DFT results

formula; method; remark; shortest distance to an Ta atom at the transition state of the lowest-barrier hop [angstrom]; height above the topmost atom of the clean surface at the saddle point of the lowest-barrier hop [angstrom]; Bader charge at the transition state for the most favourable hop [e]; magnitude of the adatom's Hirshfeld spin moment at the transition state of the lowest-barrier hop [Bohr magnetons]
single Cu adatom on Ta(110) with Ag in a quarter of its top layer; r2SCAN+rVV10; the added element's arrangement is assumed; 2.46; 1.89; -0.25; 0.00